Calculated properties

When free carriers (electrons) in Ba3SrNb2O9 (P-3m1) is calculated with HSE06 + spin-orbit coupling, the maximum power factor per unit relaxation time (PF/τ) at room temperature is 32 ×10¹⁰ W/(m K² s), the maximum power factor per unit relaxation time (PF/τ) at 600 K is 62 ×10¹⁰ W/(m K² s) and the maximum power factor per unit relaxation time (PF/τ) at 900 K is 83 ×10¹⁰ W/(m K² s).